Simulation summary

Zn₃MgSe₂Te₂ [P3m1], +0.8% isotropic strain within the (0001) plane | DFT (PBEsol) | CBM effective mass: 0.13 mₑ
Zr₃Ge₂SiN₈ [Pm] | DFT (PBEsol) | calculated energy gap: 1.99 eV
cubic AlP, +3% [001] uniaxial strain | HSE06@PBE | calculated energy gap: 2.18 eV; vs experimental value: unstrained AlP (F-43m): band gap = 2.5 eV (0 K)
SnZr₃Ba₄O₁₂ [P4/mmm] | MACE-MPA-0 (machine-learned potential) | volume: 15.3 Å3/atom
LiKTe [P4/nmm], +3% isotropic strain within the (001) plane | WC (remark: doubtful) | hole effective mass (harmonic mean over directions): 0.631 mₑ
HfAl₂PbO₆ [R32] | HSE06@PBE | calculated energy gap: 3.81 eV
rhombohedral NbKO₃ [R3m], uniaxial [112̄0] strain of -2.4%, laterally clamped | GW (G₀W₀@PBE) | calculated energy gap: 3.51 eV
TiCSi₂O₈ [P3] | DFT (PBE) (remark: doubtful) | CBM effective mass: 3.41 mₑ